| Compound | Space group | Functional | Result |
|---|---|---|---|
| TiNbGa | P6$_3$/mmc | r2SCAN meta-GGA | electric field gradient V$_{zz}$ at Ti 3.14 ×10²¹ V/m²; η$_Q$(Ti) 0.00; absolute value of the nuclear quadrupole coupling constant of titanium 18.8 MHz; highest nuclear quadrupole resonance frequency of titanium 4.02 MHz; electric field gradient V$_{zz}$ at Nb 3.21 ×10²¹ V/m²; η$_Q$(Nb) 0.00 |
| C$_{16}$H$_{17}$ClN$_4$OS | P$\bar{1}$ | r²SCAN+rVV10 | minimum H–N interatomic distance 1.01 Å; minimum C–H interatomic distance 1.08 Å; minimum C–N interatomic distance 1.16 Å; minimum C–O interatomic distance 1.22 Å; first-neighbor distance r(C–C) 1.39 Å; minimum C–S interatomic distance 1.73 Å |
| K$_3$Sm(BO$_3$)$_2$ | Pnma | r2SCAN meta-GGA | b-axis hole mass m$_h$,b 1.6 m_0; hole mass parallel to the c-axis 42 m_0 |
| CaCrO$_2$Br | C2/m | HSE06 hybrid DFT | maximum absolute local magnetic moment on Cr (atomic-sphere integration) 2.36 Bohr magnetons |